Task: estimate the r2SCAN result for Ag interstitial at the perfect screw (0°) dislocation in Ge (No. 227) (Burgers vector 1/2⟨110⟩, line along ⟨110⟩, core structure: glide set, reconstructed with a double period, one defect per 16.1 Å of line).
Answer: nearest-neighbour distance of Ag in the bulk, charge state +1 2.60 Å and q_Löwdin(Ag), bulk, defect charge +1 0.84 e

Task: estimate the r2SCAN result for Ag on Hf's site at the I2 stacking fault on (0001) in Hf (P63/mmc).
Answer: d_min(Ag–X) at the site nearest the fault plane, X = any neighboring atom 3.143 Å, nearest-neighbor distance of Ag far from the fault 3.109 Å and relaxation volume Ω_rel in the bulk-like region distant from the fault -5.6 Å3